formula, symmetry, case, experiment, method, remark, result
Al2ScGaN4, Cm, -, -, PBEsol, -, average volume per atom 9 Å3/atom
AgIr3, Pm-3m, -, -, LAK, -, heat of formation 0.5 eV/atom
Si3CGe2, Cm, "B_C center (site 1 of 2), substituted fraction x = 1/6", -, r2SCAN, -, substitutional energy -0.9 eV
MgIn, P4/mmm, "(110) surface, 18.3 Å film", -, PBE, -, density of states within about 0.2 eV of the Fermi energy 0.422 states/eV per atom
SnPtS4, P2/m, "2D form, 3-layer", -, PBE+D3(BJ), -, average nearest-neighbor distance ⟨dNN⟩ 2.427 Å; thickness between the outermost atoms 13.50 Å; mean interlayer spacing ⟨d⟩ 5.343 Å
Mg2CdZnO4, P3m1, "(11-20)-oriented surface, 6.7 Å thick layer", -, PBE, -, E_vac − E_VBM 5.7 eV
PdSn4, Ccce, "(001)-oriented surface, 13.1 Å thick layer", -, LDA, -, calculated energy gap 0.0 eV
SnGeSSe, Pm, "2D form, 2-layer", -, LDA, doubtful, E_vac − E_VBM 4.8 eV
Li2ZnSnSe4, I-4, -, "Li2ZnSnSe4 (monoclinic, Pc): band gap = 1.87 eV", HSE06@PBE, -, calculated width of the largest electronic gap close to EF 2.310 eV; calculated HOMO-LUMO gap 2.310 eV
GeTiO3, R-3, -, -, rev-vdW-DF2, -, lattice constant a 5.011 Å; unit-cell edge length c 19.50 Å; ρ_calc 3.958 g/cm3; average nearest-neighbor distance ⟨dNN⟩ 1.929 Å; average nearest-neighbor distance around Ge (CN = 3) 1.975 Å
beta-copper monochloride, -, "(11-20)-oriented surface, 7.4 Å thick layer", -, RPBE, -, E_vac − E_VBM 5.0 eV
Ni2MnIn, Fm-3m, "(110)-oriented surface, 6.4 Å thick layer", -, PBE, -, calculated energy gap 0.0 eV